Relaxed structures from a DFT study of Ag on Zn's site next to N on O's site in ZnO (P63mc)

They can include metastable forms, forms that only their symmetry keeps from distorting, and reference structures, such as a clean host or a free molecule. Many lattices were held, and may come from another functional. Learned potentials proposed many of the starting structures, and made any amorphous part.

A supercell with the defect (1 Ag, 1 N, 35 O and 35 Zn atoms, charge -1, net moment 1 μB), relaxed in r2SCAN:
72
Lattice="1.6177 -8.4059 -5.2115 -1.6177 8.4059 -5.2115 9.7063 0 -5.2115" pbc="T T T"
O 8.078 -0.922 -13.667
Zn 9.689 -1.85 -13.035
Zn 8.098 0.94 -13.036
O 9.676 -1.863 -11.065
O 8.084 0.921 -11.067
O 8.069 -4.667 -11.047
O 6.469 -1.864 -11.045
O 4.89 0.934 -11.044
O 6.476 3.727 -11.045
O 8.078 6.505 -11.042
Zn 6.457 -3.73 -10.408
Zn 9.678 -3.718 -10.41
Zn 1.619 -0.926 -10.441
Zn 4.837 -0.931 -10.435
Zn 8.082 -0.926 -10.408
Zn 3.234 1.866 -10.446
Zn 6.491 1.865 -10.408
Zn 8.099 4.648 -10.414
Zn 4.88 4.687 -10.414
O 4.854 -0.944 -8.457
O 1.646 4.625 -8.46
O 8.113 -6.544 -8.445
O 9.667 -3.772 -8.444
O 3.236 -3.744 -8.441
O 6.489 -3.689 -8.439
O 1.618 -0.957 -8.426
O 8.089 -0.918 -8.433
O -0.009 1.883 -8.431
O 3.254 1.867 -8.434
O 6.428 1.874 -8.44
O 4.867 4.682 -8.441
O 8.057 4.705 -8.445
Zn 1.618 0.936 -7.862
Zn 6.494 -7.485 -7.804
Zn 8.059 -4.692 -7.81
Zn 1.596 -4.633 -7.8
Zn 4.87 -4.644 -7.801
Zn 3.24 -1.875 -7.829
Zn 9.685 -1.899 -7.804
Zn 6.474 -1.843 -7.802
Zn 4.843 0.915 -7.821
Zn 8.061 0.95 -7.801
Zn 3.26 3.725 -7.828
Zn 6.476 3.731 -7.811
Zn -0.005 3.757 -7.846
Zn 1.634 6.493 -7.804
Zn 4.863 6.541 -7.807
O 3.26 -1.882 -5.861
O 1.621 0.923 -5.856
O 4.858 0.906 -5.853
O 0.006 3.746 -5.871
O 3.243 3.742 -5.858
O 1.588 -4.63 -5.828
O 4.889 -4.639 -5.83
O 6.487 -1.853 -5.828
O 8.053 0.954 -5.831
O 1.628 6.497 -5.829
N 3.235 -7.469 -5.666
Zn 1.624 -6.531 -5.23
Zn 3.24 -3.749 -5.218
Zn 1.621 -0.959 -5.246
Zn 4.854 -0.945 -5.198
Zn 8.113 -0.91 -5.22
Zn -0.001 1.871 -5.248
Zn 3.244 1.865 -5.239
Zn 6.441 1.873 -5.2
Zn 1.62 4.64 -5.205
O 1.619 -1.209 -3.326
O -0.227 2.012 -3.332
O 3.459 1.997 -3.322
O 4.856 -0.949 -3.222
Ag 1.608 0.923 -2.598

A supercell with the defect (1 Ag, 1 N, 35 O and 35 Zn atoms, charge -1, net moment 1 μB), relaxed in HSE06:
72
Lattice="1.6177 -8.4059 -5.2115 -1.6177 8.4059 -5.2115 9.7063 0 -5.2115" pbc="T T T"
O 8.078 -0.923 -13.667
Zn 9.69 -1.852 -13.035
Zn 8.099 0.938 -13.035
O 9.675 -1.864 -11.065
O 8.084 0.922 -11.065
O 8.07 -4.668 -11.049
O 6.468 -1.865 -11.047
O 4.889 0.933 -11.045
O 6.473 3.727 -11.046
O 8.074 6.506 -11.046
Zn 6.459 -3.731 -10.412
Zn 9.68 -3.719 -10.413
Zn 1.617 -0.938 -10.438
Zn 4.837 -0.931 -10.435
Zn 8.08 -0.926 -10.412
Zn 3.243 1.872 -10.441
Zn 6.49 1.865 -10.41
Zn 8.096 4.65 -10.418
Zn 4.876 4.687 -10.417
O 4.853 -0.942 -8.456
O 1.645 4.626 -8.458
O 8.115 -6.544 -8.447
O 9.671 -3.772 -8.445
O 3.237 -3.742 -8.442
O 6.49 -3.69 -8.441
O 1.618 -0.957 -8.423
O 8.087 -0.92 -8.435
O -0.009 1.881 -8.427
O 3.255 1.868 -8.429
O 6.429 1.874 -8.441
O 4.865 4.681 -8.442
O 8.058 4.703 -8.447
Zn 1.619 0.935 -7.861
Zn 6.496 -7.482 -7.807
Zn 8.063 -4.69 -7.814
Zn 1.597 -4.634 -7.806
Zn 4.872 -4.645 -7.806
Zn 3.24 -1.876 -7.829
Zn 9.687 -1.898 -7.81
Zn 6.473 -1.844 -7.805
Zn 4.844 0.917 -7.82
Zn 8.063 0.95 -7.807
Zn 3.258 3.726 -7.826
Zn 6.475 3.732 -7.815
Zn -0.004 3.753 -7.842
Zn 1.631 6.494 -7.809
Zn 4.862 6.541 -7.811
O 3.258 -1.881 -5.859
O 1.621 0.924 -5.854
O 4.858 0.908 -5.852
O 0.004 3.747 -5.867
O 3.243 3.741 -5.855
O 1.59 -4.629 -5.831
O 4.886 -4.639 -5.832
O 6.483 -1.853 -5.829
O 8.054 0.952 -5.834
O 1.629 6.499 -5.832
N 3.236 -7.47 -5.65
Zn 1.616 -6.525 -5.227
Zn 3.239 -3.747 -5.218
Zn 1.619 -0.958 -5.245
Zn 4.852 -0.943 -5.2
Zn 8.109 -0.912 -5.222
Zn -0.001 1.871 -5.243
Zn 3.243 1.864 -5.235
Zn 6.444 1.873 -5.203
Zn 1.621 4.642 -5.208
O 1.618 -1.198 -3.323
O -0.214 2.005 -3.323
O 3.453 1.992 -3.316
O 4.856 -0.947 -3.223
Ag 1.612 0.921 -2.582

A supercell with the defect (1 Ag, 1 N, 35 O and 35 Zn atoms, charge -1, net moment 1 μB), relaxed in PBEsol:
72
Lattice="1.6177 -8.4059 -5.2115 -1.6177 8.4059 -5.2115 9.7063 0 -5.2115" pbc="T T T"
O 8.079 -0.923 -13.666
Zn 9.692 -1.851 -13.034
Zn 8.099 0.939 -13.036
O 9.677 -1.863 -11.064
O 8.085 0.922 -11.066
O 8.069 -4.667 -11.047
O 6.467 -1.864 -11.045
O 4.888 0.935 -11.042
O 6.476 3.727 -11.045
O 8.079 6.505 -11.041
Zn 3.22 1.858 -10.453
Zn 6.457 -3.731 -10.409
Zn 9.68 -3.72 -10.409
Zn 1.618 -0.91 -10.445
Zn 4.836 -0.93 -10.433
Zn 8.08 -0.927 -10.409
Zn 6.49 1.866 -10.406
Zn 8.1 4.65 -10.413
Zn 4.879 4.686 -10.414
O 4.854 -0.942 -8.455
O 1.643 4.628 -8.458
O 8.112 -6.544 -8.445
O 9.67 -3.771 -8.443
O 3.236 -3.743 -8.442
O 6.488 -3.691 -8.44
O 1.618 -0.954 -8.43
O 8.09 -0.92 -8.435
O -0.007 1.88 -8.437
O 3.249 1.867 -8.441
O 6.431 1.874 -8.439
O 4.866 4.681 -8.441
O 8.06 4.702 -8.444
Zn 1.618 0.935 -7.858
Zn 6.493 -7.484 -7.8
Zn 8.06 -4.691 -7.81
Zn 1.599 -4.634 -7.796
Zn 4.869 -4.644 -7.798
Zn 3.24 -1.874 -7.829
Zn 9.685 -1.898 -7.801
Zn 6.474 -1.844 -7.801
Zn 4.841 0.919 -7.822
Zn 8.063 0.947 -7.798
Zn 3.258 3.725 -7.829
Zn 6.476 3.732 -7.811
Zn -0.005 3.753 -7.844
Zn 1.635 6.495 -7.8
Zn 4.863 6.541 -7.807
O 3.259 -1.881 -5.859
O 1.62 0.923 -5.853
O 4.857 0.908 -5.854
O 0.006 3.745 -5.869
O 3.242 3.741 -5.858
O 1.589 -4.632 -5.826
O 4.888 -4.641 -5.828
O 6.486 -1.853 -5.828
O 8.054 0.953 -5.829
O 1.627 6.5 -5.827
N 3.235 -7.469 -5.709
Zn 1.637 -6.539 -5.236
Zn 3.24 -3.749 -5.216
Zn 1.62 -0.96 -5.245
Zn 4.854 -0.944 -5.198
Zn 8.113 -0.912 -5.219
Zn -0.002 1.872 -5.244
Zn 3.244 1.866 -5.238
Zn 6.443 1.873 -5.199
Zn 1.62 4.643 -5.205
O 1.619 -1.199 -3.322
O -0.218 2.006 -3.325
O 3.453 1.994 -3.32
O 4.856 -0.947 -3.223
Ag 1.61 0.92 -2.599

A supercell with the defect (1 Ag, 1 N, 35 O and 35 Zn atoms, charge -1, net moment 1 μB), relaxed in RPBE:
72
Lattice="1.6177 -8.4059 -5.2115 -1.6177 8.4059 -5.2115 9.7063 0 -5.2115" pbc="T T T"
O 8.078 -0.92 -13.666
Zn 9.692 -1.845 -13.038
Zn 8.102 0.943 -13.038
O 9.674 -1.861 -11.067
O 8.087 0.921 -11.068
O 8.065 -4.666 -11.043
O 6.467 -1.864 -11.041
O 4.891 0.937 -11.036
O 6.479 3.725 -11.04
O 8.08 6.501 -11.035
Zn 1.618 -0.911 -10.454
Zn 3.222 1.862 -10.463
Zn 6.452 -3.731 -10.404
Zn 9.672 -3.714 -10.404
Zn 4.834 -0.929 -10.434
Zn 8.079 -0.926 -10.406
Zn 6.497 1.865 -10.4
Zn 8.106 4.642 -10.408
Zn 4.886 4.69 -10.409
O 4.856 -0.944 -8.457
O 1.649 4.626 -8.456
O 8.107 -6.548 -8.441
O 9.659 -3.772 -8.438
O 3.236 -3.746 -8.442
O 6.484 -3.687 -8.434
O 1.619 -0.954 -8.439
O 8.091 -0.916 -8.431
O -0.007 1.885 -8.442
O 3.252 1.867 -8.449
O 6.43 1.872 -8.433
O 4.872 4.683 -8.436
O 8.062 4.705 -8.44
Zn 1.618 0.937 -7.873
Zn -0.007 3.761 -7.853
Zn 6.489 -7.49 -7.794
Zn 8.05 -4.696 -7.805
Zn 1.601 -4.63 -7.788
Zn 4.866 -4.643 -7.792
Zn 3.24 -1.875 -7.836
Zn 9.681 -1.899 -7.795
Zn 6.475 -1.839 -7.795
Zn 4.839 0.915 -7.824
Zn 8.066 0.949 -7.792
Zn 3.265 3.723 -7.832
Zn 6.482 3.73 -7.807
Zn 1.638 6.493 -7.795
Zn 4.866 6.542 -7.803
O 3.261 -1.882 -5.865
O 1.621 0.919 -5.865
O 4.853 0.904 -5.854
O 0.007 3.742 -5.877
O 3.242 3.737 -5.86
O 1.586 -4.625 -5.818
O 4.893 -4.636 -5.822
O 6.489 -1.849 -5.822
O 8.051 0.961 -5.823
O 1.626 6.495 -5.822
N 3.234 -7.467 -5.714
Zn 1.622 -0.961 -5.254
Zn 0.004 1.868 -5.253
Zn 1.636 -6.533 -5.242
Zn 3.242 -3.747 -5.215
Zn 4.853 -0.946 -5.195
Zn 8.118 -0.906 -5.219
Zn 3.238 1.86 -5.241
Zn 6.432 1.875 -5.195
Zn 1.62 4.633 -5.205
O 1.619 -1.216 -3.329
O -0.224 2.016 -3.332
O 3.456 1.996 -3.321
O 4.855 -0.95 -3.22
Ag 1.604 0.912 -2.621
